DFT results

Within r²SCAN, Nb2Pd9Sb (space group P4/mmm) is found to have a Sb 5p PDOS per atom integrated over occupied states of 3.4 and an occupied Sb 5p band centre relative to EF of -4.02 eV.
LaScMgGe2 (space group I-4m2) was studied in r²SCAN, where its Ge 4s PDOS per atom integrated over occupied states equals 1.5, its occupied Ge 4s band centre relative to EF equals -8.62 eV, its Ge 4p PDOS per atom integrated over occupied states equals 3.4 and its occupied Ge 4p band centre relative to EF equals -2.44 eV.
Rh4Pt3 (space group Imm2) was studied in r²SCAN, where its Rh 4d PDOS per atom integrated over occupied states equals 8.1, its occupied Rh 4d band centre relative to EF equals -2.97 eV, its Pt 5d PDOS per atom integrated over occupied states equals 8.9 and its occupied Pt 5d band centre relative to EF equals -3.79 eV.
HfFePtAl (space group F-43m) was studied in r²SCAN, where its Al 3p PDOS per atom integrated over occupied states equals 2.5 and its occupied Al 3p band centre relative to EF equals -3.62 eV.
Ni2RhPtGe2 (space group P4mm) was studied in r²SCAN, where its Ni 3d PDOS per atom integrated over occupied states equals 8.9, its occupied Ni 3d band centre relative to EF equals -1.92 eV, its Rh 4d PDOS per atom integrated over occupied states equals 8.5, its occupied Rh 4d band centre relative to EF equals -2.28 eV, its Pt 5d PDOS per atom integrated over occupied states equals 9.0 and its occupied Pt 5d band centre relative to EF equals -3.59 eV.
Ag2ZnSiTe4 (space group I-42m) was studied in r²SCAN+rVV10, where its Ag 4d PDOS per atom integrated over occupied states equals 9.9, its silver 4d band centre (filled states only, valence band top at zero) equals -4.16 eV, its Zn 3d PDOS per atom integrated over occupied states equals 10, its zinc 3d band centre (filled states only, valence band top at zero) equals -7.44 eV, its Si 3p PDOS per atom integrated over occupied states equals 2.4 and its Te 5s PDOS per atom integrated over occupied states equals 1.8.
Within r²SCAN, BeAt2O6 (space group P21) is found to have an At 6p PDOS per atom integrated over occupied states of 2.0, an astatine 6p band centre (filled states only, valence band top at zero) of -4.94 eV, an O 2p PDOS per atom integrated over occupied states of 4.9 and an oxygen 2p band centre (filled states only, valence band top at zero) of -2.20 eV.
MnNiSi (space group Pnma) was studied in r²SCAN, where its Mn 3d PDOS per atom integrated over occupied states equals 5.8, its occupied Mn 3d band centre relative to EF equals -2.73 eV, its Ni 3d PDOS per atom integrated over occupied states equals 8.9, its occupied Ni 3d band centre relative to EF equals -2.69 eV, its Si 3p PDOS per atom integrated over occupied states equals 3.3 and its occupied Si 3p band centre relative to EF equals -4.36 eV.